First-principles data

1. ordered Si0.5Ge0.25Sn0.25 (11-20) (P3m1, no. 156), 4.1 Å film, hydrogen-capped: HSEsol ionization potential 5.94 eV
2. Cd2HgSeTe2 (11-20) (P3m1, no. 156), 6.8 Å film: LDA ionization potential 5.46 eV